DFT results

| Crystal | Space group | System | Functional | Remark | Result |
|---|---|---|---|---|---|
| β-PbO2 | P42/mnm | - | WC | - | calculated gap between filled and empty levels 0.000 eV |
| Ti2Co | Fd-3m | - | SevenNet-0 (machine-learned potential) | - | formation energy -0.4 eV per atom |
| Ge4 Ir1 Rh1 | I4_1/amd | (110) slab, 6.2 Å film | LDA | doubtful: it includes the strain energy of another functional's geometry | surface energy 1.3 J/m² |
| B2 Mg1 Ru2 | P4/mbm | - | optB88-vdW | - | density of states within about 0.4 eV of the Fermi level 0.405 states/eV per atom |
| Sr4Mg3 | P6/mmm | neutral O interstitial, 42-atom cell | rev-vdW-DF2 | - | density of states within about 0.4 eV of the Fermi level 1.040 states/eV per atom |
| Si2 Sn1 | P2/m | neutral Sn interstitial, 24-atom cell | r2SCAN | - | largest shift of a host atom 1.771 Å |
| C3 Mo4 Si1 | Pmm2 | - | PBEsol | - | density of states within about 0.4 eV of the Fermi level 0.365 states/eV per atom |
| Ba1 Pd2 Sb2 | P4/nmm | (100) slab, 9.4 Å film | PBEsol | - | surface energy 0.7 J/m² |